CoPtRuO6 (space group P-31c) was studied in r2SCAN+U, where its resistivity × MFP, worst axis equals 41.4 ×10⁻¹⁶ Ω m² and its spin polarization of the current equals -44 %.

Within DFT (r2SCAN), YScGa (space group Pnma) is found to have a resistivity × MFP, worst axis of 48.8 ×10⁻¹⁶ Ω m² and a spin polarization of the current of 36 %.

YPdSn3 (space group I4mm) was studied in DFT (r2SCAN), where its resistivity × MFP, worst axis equals 59.8 ×10⁻¹⁶ Ω m².

Within DFT (r2SCAN), Ta3WMn2 (space group P4/mmm) is found to have a resistivity × MFP, worst axis of 14.5 ×10⁻¹⁶ Ω m².

Within DFT (r2SCAN), Sc2MgInN (space group P4/mmm) is found to have a resistivity × MFP, worst axis of 138 ×10⁻¹⁶ Ω m².

Within DFT (r2SCAN), Ag9Zn2Sn (space group P4/mmm) is found to have a resistivity × MFP, worst axis of 18.3 ×10⁻¹⁶ Ω m².

Within DFT (r2SCAN), ScMg2Pd3 (space group Cmmm) is found to have a resistivity × MFP, worst axis of 17.4 ×10⁻¹⁶ Ω m².

Y5BSe4 (space group I4/m) was studied in DFT (r2SCAN), where its resistivity × MFP, worst axis equals 24.7 ×10⁻¹⁶ Ω m².

Within DFT (r2SCAN), Mg14ZrCu (space group P-6m2) is found to have a resistivity × MFP, worst axis of 29.5 ×10⁻¹⁶ Ω m².

Within DFT (r2SCAN), Ca3Pd2Zn9 (space group Immm) is found to have a resistivity × MFP, worst axis of 20.9 ×10⁻¹⁶ Ω m².

Within DFT (r2SCAN), La2Pt4GaGe3 (space group P-4m2) is found to have a resistivity × MFP, worst axis of 58.2 ×10⁻¹⁶ Ω m².

Within DFT (r2SCAN), Sr2Zn4In3Sn (space group P-4m2) is found to have a resistivity × MFP, worst axis of 27.8 ×10⁻¹⁶ Ω m².

Within DFT (r2SCAN), Mo2Pt (space group I41/amd) is found to have a resistivity × MFP, worst axis of 14.1 ×10⁻¹⁶ Ω m².

Within DFT (r2SCAN), Ba3YNb2O9 (space group P-3m1) is found to have a resistivity × MFP, worst axis of 335 ×10⁻¹⁶ Ω m².

Zr3Co8Al (space group R3m) was studied in DFT (r2SCAN), where its resistivity × MFP, worst axis equals 16.5 ×10⁻¹⁶ Ω m² and its spin polarization of the current equals 46 %.

Ca8In2Ge (space group C2/m) was studied in DFT (r2SCAN), where its resistivity × MFP, worst axis equals 58.6 ×10⁻¹⁶ Ω m² and its spin polarization of the current equals 65 %.